First-principles data

At the HSE06 on r2SCAN geometries level, an O atom (bonded to 1 In and 2 Ga; 2.77 Å from the defect) at an O vacancy with one H 2.9 Å away (charge -1; as H on metal; the missing O was bonded to 1 In and 2 Ga; the metals nearest to the vacant site are Ga at 1.4 Å, Ga at 1.6 Å, In at 2.2 Å, Ga at 2.8 Å and Ga at 3.5 Å) in amorphous In-Ga-Zn oxide (In:Ga:Zn = 2:3:1) (remark: such values missed their lab check; a learned potential made the glass; metals trap two of the electrons, and in HSE06 such forms are almost never as stable as charge +1) shows a C_Q (e²qQ/h) of ¹⁷O of 5.12 MHz.
At the LAK on r2SCAN geometries level, an O atom (bonded to 2 In and 1 Ga; to 2 In and 2 Ga without the defect; 3.47 Å from the defect) at interstitial H (charge +1; as a hydroxyl; nearest metals Ga at 2.4 Å, Ga at 2.5 Å, In at 2.6 Å, Ga at 2.9 Å and In at 3.3 Å) in amorphous In-Ga oxide (In:Ga = 1:2) (remark: such values missed their lab check; a learned potential made the glass; includes a lasting rearrangement of the glass) shows a C_Q (e²qQ/h) of ¹⁷O of 4.55 MHz.
At the r2SCAN with semicore states level, an O atom (bonded to 1 Ga and 3 Zn at 1.82 to 2.09 Å) in amorphous indium gallium zinc oxide with an atomic ratio of In:Ga:Zn = 5:1:6 (defect-free quenched configuration #7) (remark: such values missed their lab check; a learned potential made the glass) shows a C_Q (e²qQ/h) of ¹⁷O of -3.63 MHz.
According to LAK on r2SCAN geometries, an O atom (bonded to 4 In; 4.00 Å from the defect) at interstitial H (charge -1; as H on metal; nearest metals In at 1.8 Å, In at 2.0 Å, In at 3.1 Å, In at 3.2 Å and In at 3.2 Å) in amorphous In2O3 (remark: such values missed their lab check; a learned potential made the glass; usually not the lowest form at this charge) has a C_Q (e²qQ/h) of ¹⁷O of 2.79 MHz.
According to LAK on r2SCAN geometries, an O atom (bonded to 1 Ga and 2 Zn at 1.88 to 1.98 Å) in gallium zinc oxide (amorphous, 1 Ga per 5 Zn) (defect-free quenched configuration #6) (remark: such values missed their lab check; a learned potential made the glass) has a C_Q (e²qQ/h) of ¹⁷O of 3.31 MHz.
According to LAK on r2SCAN geometries, an O atom (bonded to 2 In and 1 Ga; 3.74 Å from the defect) at an O vacancy (charge +2; the missing O was bonded to 1 In and 2 Ga; nearest metals Ga at 2.1 Å, In at 2.1 Å, Ga at 2.6 Å, Ga at 3.0 Å and In at 3.5 Å) in amorphous indium gallium zinc oxide with an atomic ratio of In:Ga:Zn = 1:4:1 (remark: such values missed their lab check; a learned potential made the glass) has a C_Q (e²qQ/h) of ¹⁷O of 3.18 MHz.
According to r2SCAN, an O atom (bonded to 3 In and 1 Zn; 2.90 Å from the defect) at an O vacancy (charge 0; the missing O was bonded to 3 In; nearest metals In at 1.9 Å, In at 2.0 Å, In at 2.5 Å, Zn at 3.0 Å and Zn at 3.1 Å) in indium zinc oxide (amorphous, 2 In per 1 Zn) (remark: such values missed their lab check; a learned potential made the glass) has a C_Q (e²qQ/h) of ¹⁷O of 1.40 MHz and an electric field gradient asymmetry parameter of 0.32.
According to LAK on r2SCAN geometries, an O atom (bonded to 3 Zn; 3.32 Å from the defect) at interstitial H (charge +1; as a hydroxyl; nearest metals Zn at 2.4 Å, Zn at 2.5 Å, Zn at 2.7 Å, In at 2.8 Å and Zn at 3.0 Å) in indium zinc oxide (amorphous, 1 In per 3 Zn) (remark: such values missed their lab check; a learned potential made the glass) has a C_Q (e²qQ/h) of ¹⁷O of 3.69 MHz.
At the HSE06 on r2SCAN geometries level, an O atom (bonded to 2 In and 1 Ga; 3.48 Å from the defect) at interstitial H (charge -1; as a hydroxyl; nearest metals Ga at 2.4 Å, Ga at 2.4 Å, In at 3.0 Å, In at 3.0 Å and Zn at 3.3 Å) in amorphous indium gallium zinc oxide with an atomic ratio of In:Ga:Zn = 3:1:1 (remark: such values missed their lab check; a learned potential made the glass; metals trap two of the electrons, and in HSE06 such forms are almost never as stable as charge +1; includes a lasting rearrangement of the glass) shows a C_Q (e²qQ/h) of ¹⁷O of 5.49 MHz.
According to r2SCAN with semicore states, an O atom (bonded to 2 Ga and 1 Zn at 1.86 to 2.09 Å) in gallium zinc oxide (amorphous, 2 Ga per 1 Zn) (defect-free quenched configuration #8) (remark: such values missed their lab check; a learned potential made the glass) has a C_Q (e²qQ/h) of ¹⁷O of 5.65 MHz.
At the LAK on r2SCAN geometries level, an O atom (bonded to 2 In and 1 Ga; 2.87 Å from the defect) at an O vacancy holding two H (charge 0; as two H on metals; the missing O was bonded to 4 In; nearest metals In at 2.1 Å, In at 2.2 Å, In at 2.3 Å, In at 2.4 Å and Ga at 3.2 Å) in amorphous indium gallium zinc oxide with an atomic ratio of In:Ga:Zn = 4:1:1 (remark: such values missed their lab check; a learned potential made the glass) shows a C_Q (e²qQ/h) of ¹⁷O of 5.36 MHz.
At the r2SCAN level, an O atom (bonded to 3 Ga; 3.62 Å from the defect) at interstitial H (charge +1; as a hydroxyl; nearest metals Ga at 2.3 Å, Ga at 2.6 Å, Ga at 2.8 Å, Ga at 2.8 Å and Ga at 2.8 Å) in indium gallium oxide (amorphous, 1 In per 5 Ga) (remark: such values missed their lab check; a learned potential made the glass) shows a C_Q (e²qQ/h) of ¹⁷O of 5.96 MHz and an electric field gradient asymmetry parameter of 0.10.
At the LAK on r2SCAN geometries level, an O atom (bonded to 2 Ga and 1 Zn; 3.07 Å from the defect) at an O vacancy (charge 0; the missing O was bonded to 2 Ga and 1 Zn; nearest metals Ga at 1.6 Å, Ga at 1.7 Å, Zn at 2.6 Å, Ga at 3.0 Å and Ga at 3.3 Å) in amorphous Ga-Zn oxide (Ga:Zn = 5:1) (remark: such values missed their lab check; a learned potential made the glass) shows a C_Q (e²qQ/h) of ¹⁷O of 5.94 MHz.
According to r2SCAN, an O atom (bonded to 4 In; 2.61 Å from the defect) at an O vacancy (charge +2; the missing O was bonded to 4 In; nearest metals In at 2.1 Å, In at 2.4 Å, In at 2.6 Å, In at 3.1 Å and In at 3.1 Å) in amorphous In-Zn oxide (In:Zn = 5:1) (remark: such values missed their lab check; a learned potential made the glass) has a C_Q (e²qQ/h) of ¹⁷O of -1.06 MHz and an electric field gradient asymmetry parameter of 0.54.
At the LAK on r2SCAN geometries level, an O atom (bonded to 2 In and 1 Ga; 3.07 Å from the defect) at interstitial H (charge +1; as a hydroxyl; nearest metals Ga at 2.4 Å, In at 2.6 Å, In at 2.6 Å, In at 2.7 Å and In at 2.9 Å) in indium gallium oxide (amorphous, 1 In per 1 Ga) (remark: such values missed their lab check; a learned potential made the glass) shows a C_Q (e²qQ/h) of ¹⁷O of 5.35 MHz.
At the r2SCAN level, an O atom (bonded to 2 Ga and 1 Zn; 2.50 Å from the defect) at an O vacancy holding one H (charge -1; as H on metal; the missing O was bonded to 1 Ga and 3 Zn; nearest metals Zn at 1.7 Å, Ga at 1.7 Å, Zn at 1.8 Å, Zn at 2.1 Å and Zn at 3.7 Å) in gallium zinc oxide (amorphous, 1 Ga per 1 Zn) (remark: such values missed their lab check; a learned potential made the glass; it may ionize in a larger cell; metals trap two of the electrons) shows a C_Q (e²qQ/h) of ¹⁷O of -5.46 MHz and an electric field gradient asymmetry parameter of 0.68.
According to r2SCAN with semicore states, an O atom (bonded to 1 In and 3 Zn at 1.94 to 2.23 Å) in indium zinc oxide (amorphous, 1 In per 5 Zn) (defect-free quenched configuration #3) (remark: such values missed their lab check; a learned potential made the glass) has a C_Q (e²qQ/h) of ¹⁷O of -2.39 MHz.
At the LAK on r2SCAN geometries level, an O atom (bonded to 2 Ga and 1 Zn at 1.82 to 1.91 Å) in amorphous indium gallium zinc oxide with an atomic ratio of In:Ga:Zn = 1:2:1 (defect-free quenched configuration #8) (remark: such values missed their lab check; a learned potential made the glass) shows a C_Q (e²qQ/h) of ¹⁷O of 5.59 MHz.
At the r2SCAN with semicore states level, an O atom (bonded to 2 In and 1 Ga at 1.80 to 2.32 Å) in indium gallium oxide (amorphous, 2 In per 1 Ga) (defect-free quenched configuration #3) (remark: such values missed their lab check; a learned potential made the glass) shows a C_Q (e²qQ/h) of ¹⁷O of 4.56 MHz.
According to r2SCAN, an O atom (bonded to 1 Ga and 2 Zn; to 1 In, 1 Ga and 1 Zn without the defect; 2.45 Å from the defect) at an O vacancy (charge 0; the missing O was bonded to 1 In and 2 Zn; nearest metals Zn at 1.9 Å, Zn at 2.0 Å, Ga at 2.7 Å, In at 2.7 Å and Zn at 3.5 Å) in amorphous In-Ga-Zn oxide (In:Ga:Zn = 1:1:2) (remark: such values missed their lab check; a learned potential made the glass) has a C_Q (e²qQ/h) of ¹⁷O of 5.64 MHz and an electric field gradient asymmetry parameter of 0.41.
At the HSE06 on r2SCAN geometries level, an O atom (bonded to 3 In and 1 Zn; 3.71 Å from the defect) at interstitial H (charge +1; as a hydroxyl; nearest metals Zn at 2.2 Å, In at 2.6 Å, In at 2.7 Å, In at 2.7 Å and In at 2.9 Å) in indium zinc oxide (amorphous, 1 In per 1 Zn) (remark: such values missed their lab check; a learned potential made the glass) shows a C_Q (e²qQ/h) of ¹⁷O of -2.17 MHz.
At the HSE06 on r2SCAN geometries level, an O atom (bonded to 1 In and 3 Zn; 3.48 Å from the defect) at interstitial H (charge +1; as a hydroxyl; nearest metals Zn at 2.6 Å, In at 2.6 Å, Ga at 2.6 Å, In at 2.7 Å and Zn at 2.8 Å) in non-crystalline InGaZnO4 (remark: such values missed their lab check; a learned potential made the glass; includes a lasting rearrangement of the glass) shows a C_Q (e²qQ/h) of ¹⁷O of -2.30 MHz.
According to LAK on r2SCAN geometries, an O atom (bonded to 1 In and 2 Ga; 2.58 Å from the defect) at an O vacancy (charge +2; the missing O was bonded to 3 In and 1 Ga; nearest metals In at 2.3 Å, In at 2.4 Å, Ga at 2.4 Å, In at 2.5 Å and Ga at 3.7 Å) in amorphous indium gallium zinc oxide with an atomic ratio of In:Ga:Zn = 3:2:1 (remark: such values missed their lab check; a learned potential made the glass) has a C_Q (e²qQ/h) of ¹⁷O of 4.36 MHz.
At the HSE06 on r2SCAN geometries level, an O atom (bonded to 3 In and 1 Zn; 3.17 Å from the defect) at an O vacancy (charge +2; the missing O was bonded to 2 In and 1 Zn; nearest metals Zn at 1.9 Å, In at 2.2 Å, In at 2.3 Å, In at 3.2 Å and In at 3.5 Å) in amorphous indium gallium zinc oxide with an atomic ratio of In:Ga:Zn = 10:1:1 (remark: such values missed their lab check; a learned potential made the glass) shows a C_Q (e²qQ/h) of ¹⁷O of -3.76 MHz.